Calculated properties

Formula  Space group  Case  Functional  Result
NiPtO3  R3c, rhombohedral  transition: Néel  r²SCAN+U fit to orders  MFA antiferromagnetic transition temperature T_N by energy-mapping analysis 80 K; Weiss temperature θ from a fit to spin-configuration energies -79 K; spin-wave bandwidth from exchange constants fitted to magnetic orderings 21 meV; spin-wave velocity (total-energy mapping) 7.1 km/s
Na2NiHfO4  P2/m  transition: Néel  r²SCAN+U fit to orders  MFA antiferromagnetic transition temperature T_N by energy-mapping analysis 24 K; Weiss temperature θ from a fit to spin-configuration energies 5 K